Calculated properties

| Compound | Case | Functional | Remark | Fermi level above the amorphous InGaZnO4 VBM at which charge states 0 and -1 have equal formation energy [eV] | Trap level (0/-1) below E_C of a-InGaZnO4 [eV] | Fermi level above the amorphous SiO2 VBM at which charge states 0 and -1 have equal formation energy [eV] | Trap level (0/-1) below E_C of a-SiO2 [eV] |
|---|---|---|---|---|---|---|---|
| N on O's site near the interface of amorphous SiO2 on amorphous InGaZnO4 | 6.5 Å into the amorphous InGaZnO4 from interface 1, at a site bonded to 1 Ga + 1 In + 1 Zn | HSE06 | one site in one model; a metastable level; the glass itself may hold the carrier; this method missed its lab check | 1.78 | 0.84 | 2.14 | 5.33 |